Simulation summary

Ag2ScInSe4 (space group I-4)
functional: r2SCAN+rVV10
Se 4p orbital occupancy per atom: 4.8
centroid of the occupied Se 4p PDOS (E_VBM = 0): -2.28 eV

Zr3InCN (space group P-3m1)
functional: DFT-r2SCAN
C 2p orbital occupancy per atom: 3.3
occupied C 2p band centre relative to E_F: -3.08 eV
N 2p orbital occupancy per atom: 4.1
occupied N 2p band centre relative to E_F: -5.22 eV

HfFeIn5 (space group P4/mmm, tetragonal)
functional: DFT-r2SCAN
In 5p orbital occupancy per atom: 2.1
occupied In 5p band centre relative to E_F: -3.92 eV

SrSmCuS3 (space group Pnma, orthorhombic)
functional: DFT-r2SCAN
Sm 5d orbital occupancy per atom: 1.9
Cu 3d orbital occupancy per atom: 9.7
centroid of the occupied Cu 3d PDOS (E_VBM = 0): -1.78 eV
S 3p orbital occupancy per atom: 5.0
centroid of the occupied S 3p PDOS (E_VBM = 0): -2.80 eV

La3O2F5 (space group Pnma, orthorhombic)
functional: DFT-r2SCAN
F 2p orbital occupancy per atom: 5.5
centroid of the occupied F 2p PDOS (E_VBM = 0): -3.22 eV

stannite copper manganese tin sulfide
functional: DFT-r2SCAN
Cu 3d orbital occupancy per atom: 9.7
centroid of the occupied Cu 3d PDOS (E_VBM = 0): -1.83 eV
Mn 3d orbital occupancy per atom: 5.3
centroid of the occupied Mn 3d PDOS (E_VBM = 0): -3.20 eV
Sn 5s orbital occupancy per atom: 1.2
centroid of the occupied Sn 5s PDOS (E_VBM = 0): -9.14 eV

Mg2Sn3 (space group Imma, orthorhombic)
functional: DFT-r2SCAN
Sn 5s orbital occupancy per atom: 1.7
occupied Sn 5s band centre relative to E_F: -7.13 eV
Sn 5p orbital occupancy per atom: 3.0
occupied Sn 5p band centre relative to E_F: -2.91 eV

Cu4CrSe4 (space group I-42m, tetragonal)
functional: DFT-r2SCAN
Cu 3d orbital occupancy per atom: 9.7
occupied Cu 3d band centre relative to E_F: -2.47 eV
Cr 3d orbital occupancy per atom: 5.0
occupied Cr 3d band centre relative to E_F: -2.24 eV
Se 4p orbital occupancy per atom: 4.8
occupied Se 4p band centre relative to E_F: -3.88 eV

Cs2NiVS4 (space group C2/c)
functional: r2SCAN+rVV10
S 3p orbital occupancy per atom: 4.8
centroid of the occupied S 3p PDOS (E_VBM = 0): -3.06 eV

BaHCl3 (space group P21/c, monoclinic)
functional: r2SCAN+rVV10
Ba 5p orbital occupancy per atom: 6.0
centroid of the occupied Ba 5p PDOS (E_VBM = 0): -10.43 eV
H 1s orbital occupancy per atom: 0.5
centroid of the occupied H 1s PDOS (E_VBM = 0): -5.22 eV
Cl 3p orbital occupancy per atom: 5.6
centroid of the occupied Cl 3p PDOS (E_VBM = 0): -1.20 eV

Zn2PdO4 (space group P4122, tetragonal)
functional: DFT-r2SCAN
Zn 3d orbital occupancy per atom: 9.9
centroid of the occupied Zn 3d PDOS (E_VBM = 0): -4.43 eV
Pd 4d orbital occupancy per atom: 7.9
centroid of the occupied Pd 4d PDOS (E_VBM = 0): -3.72 eV
O 2p orbital occupancy per atom: 5.1
centroid of the occupied O 2p PDOS (E_VBM = 0): -3.21 eV

SrAgTe2S4 (space group I-42m, tetragonal)
functional: DFT-r2SCAN
Ag 4d orbital occupancy per atom: 9.8
occupied Ag 4d band centre relative to E_F: -3.48 eV
Te 5s orbital occupancy per atom: 1.9
occupied Te 5s band centre relative to E_F: -11.53 eV
Te 5p orbital occupancy per atom: 3.5
S 3p orbital occupancy per atom: 4.8

Cs3Ag2HgCl9 (space group P-3m1, trigonal)
functional: r2SCAN+rVV10
Cs 5p orbital occupancy per atom: 6.0
occupied Cs 5p band centre relative to E_F: -6.74 eV
Ag 4d orbital occupancy per atom: 9.6
occupied Ag 4d band centre relative to E_F: -3.44 eV
Hg 5d orbital occupancy per atom: 9.9
occupied Hg 5d band centre relative to E_F: -6.25 eV

CsScPuBr6 (space group P312)
functional: r2SCAN+U
Br 4p orbital occupancy per atom: 5.4
centroid of the occupied Br 4p PDOS (E_VBM = 0): -4.60 eV

Sc3Co8Al (space group R3m, rhombohedral)
functional: DFT-r2SCAN
Sc 3d orbital occupancy per atom: 2.0
occupied Sc 3d band centre relative to E_F: -2.32 eV
Co 3d orbital occupancy per atom: 7.8
occupied Co 3d band centre relative to E_F: -2.65 eV
Al 3p orbital occupancy per atom: 2.6
occupied Al 3p band centre relative to E_F: -3.58 eV

Zr4Co2AsP (space group Pm, monoclinic)
functional: DFT-r2SCAN
Zr 4d orbital occupancy per atom: 3.1
occupied Zr 4d band centre relative to E_F: -2.08 eV
Co 3d orbital occupancy per atom: 7.8
occupied Co 3d band centre relative to E_F: -1.96 eV
As 4s orbital occupancy per atom: 1.5
occupied As 4s band centre relative to E_F: -11.98 eV

Tm6Ni2Sn (space group Immm, orthorhombic)
functional: DFT-r2SCAN
Sn 5p orbital occupancy per atom: 3.1
occupied Sn 5p band centre relative to E_F: -2.62 eV

TlMnAs3S6 (space group P31c, trigonal)
functional: DFT-r2SCAN
Tl 6s orbital occupancy per atom: 2.0
centroid of the occupied Tl 6s PDOS (E_VBM = 0): -4.47 eV
Tl 6p orbital occupancy per atom: 0.9
Mn 3d orbital occupancy per atom: 5.3
centroid of the occupied Mn 3d PDOS (E_VBM = 0): -2.57 eV
As 4s orbital occupancy per atom: 1.8

Ba3Au8Bi3 (space group C2/m, monoclinic)
functional: r2SCAN+rVV10
Ba 5p orbital occupancy per atom: 6.0
occupied Ba 5p band centre relative to E_F: -13.68 eV
Au 5d orbital occupancy per atom: 9.8
occupied Au 5d band centre relative to E_F: -4.34 eV
Bi 6s orbital occupancy per atom: 1.9
occupied Bi 6s band centre relative to E_F: -11.07 eV

C17H15NO3 (space group P-1, triclinic)
functional: r2SCAN+rVV10
C 2p orbital occupancy per atom: 2.7
centroid of the occupied C 2p PDOS (E_VBM = 0): -5.42 eV
H 1s orbital occupancy per atom: 0.7
centroid of the occupied H 1s PDOS (E_VBM = 0): -6.11 eV
O 2p orbital occupancy per atom: 4.3
centroid of the occupied O 2p PDOS (E_VBM = 0): -4.94 eV

Ti4TaFe (space group C2/m)
functional: DFT-r2SCAN
Ti 3d orbital occupancy per atom: 2.9
occupied Ti 3d band centre relative to E_F: -1.59 eV
Ta 5d orbital occupancy per atom: 4.1
occupied Ta 5d band centre relative to E_F: -1.93 eV
Fe 3d orbital occupancy per atom: 6.9
occupied Fe 3d band centre relative to E_F: -1.97 eV

C12H40As2Mn3N8S8 (space group P-1)
functional: r2SCAN+rVV10
N 2p orbital occupancy per atom: 4.0
centroid of the occupied N 2p PDOS (E_VBM = 0): -6.51 eV
H 1s orbital occupancy per atom: 0.6
centroid of the occupied H 1s PDOS (E_VBM = 0): -6.79 eV
Mn 3d orbital occupancy per atom: 5.2
centroid of the occupied Mn 3d PDOS (E_VBM = 0): -2.62 eV

KLa9Si6O26 (space group P3)
functional: DFT-r2SCAN
K 3p orbital occupancy per atom: 6.0
centroid of the occupied K 3p PDOS (E_VBM = 0): -10.64 eV
La 5d orbital occupancy per atom: 1.1
centroid of the occupied La 5d PDOS (E_VBM = 0): -2.49 eV
La 4f orbital occupancy per atom: 0.2
centroid of the occupied La 4f PDOS (E_VBM = 0): -1.55 eV

Ba2CuO3 (space group Immm, orthorhombic)
functional: DFT-r2SCAN
Ba 5p orbital occupancy per atom: 5.8
centroid of the occupied Ba 5p PDOS (E_VBM = 0): -11.75 eV
Cu 3d orbital occupancy per atom: 9.3
centroid of the occupied Cu 3d PDOS (E_VBM = 0): -2.88 eV
O 2p orbital occupancy per atom: 5.3
centroid of the occupied O 2p PDOS (E_VBM = 0): -2.45 eV